DFT-r2SCAN predicts that KLiS (space group P4/nmm) has a max/min LTC anisotropy at 300 K (DFT-r2SCAN + BTE) of 1.67, a lattice contribution to the thermal conductivity along the least conducting axis at 300 K, calculated by solving the BTE with the r²SCAN functional of 2.31 W m-1 K-1, a mean relative spectral width of the phonon modes at 300 K from Boltzmann transport theory at the r²SCAN level of 3.2 %, a r2SCAN Boltzmann-transport lattice thermal conductivity κl along the best-conducting direction at 300 K of 3.85 W m-1 K-1, a phonon mean free path at which the normalized cumulative κL reaches 0.5 (BTE with r2SCAN, T = 300 K) of 15.2 nm and a Tr(κL)/3 of the isotopically pure material at 300 K (BTE, r2SCAN functional) of 3.38 W m-1 K-1.
DFT-r2SCAN gives LiAlGe (space group F-43m) a max/min LTC anisotropy at 300 K (DFT-r2SCAN + BTE) of 1.00, a lattice contribution to the thermal conductivity along the least conducting axis at 300 K, calculated by solving the BTE with the r²SCAN functional of 18.07 W m-1 K-1, a mean relative spectral width of the phonon modes at 300 K from Boltzmann transport theory at the r²SCAN level of 0.9 %, a r2SCAN Boltzmann-transport lattice thermal conductivity κl along the best-conducting direction at 300 K of 18.07 W m-1 K-1, a phonon mean free path at which the normalized cumulative κL reaches 0.5 (BTE with r2SCAN, T = 300 K) of 130.9 nm and a Tr(κL)/3 of the isotopically pure material at 300 K (BTE, r2SCAN functional) of 19.06 W m-1 K-1.